Calculated properties

Compound	Case	Theory	Contribution of gold 6s atomic orbitals to the molecular orbital holding the excess electron in the dissociated anion [%]	Excess-electron orbital RMS radius, dissociated anion [Å]
gaseous Au(PMe3)	name: (trimethylphosphine)gold	ωB97M-V//ωB97X-D3(BJ)	96	2.1
gaseous Au(C2H4)	name: (ethylene)gold	ωB97M-V//ωB97X-D3(BJ)	99	2.0